Simulation summary

LDA gives a sheet of HfSSe (C2/c) (2 layers) (remark: doubtful) an average electron effective mass of 0.35 mₑ.
HSE06 predicts that the Cs₂TcBr₄I₂ (100) surface (I4/mmm) (slab thickness = 11.7 Å) has a mean density of states in a window of roughly ±0.2 eV centred on E_F of 0.516 states/eV per atom.
HISS gives the Hf₂Zr₃N₄ (10-10) surface (P-3m1) (slab thickness = 11.1 Å) (remark: doubtful: it includes the strain energy of another functional's geometry) a surface formation energy of 2.65 J/m2.
LDA predicts that a two-dimensional (2D) nanosheet of SbSe₂ (C2/m) (2 monolayers) has an average electron effective mass of 0.29 mₑ.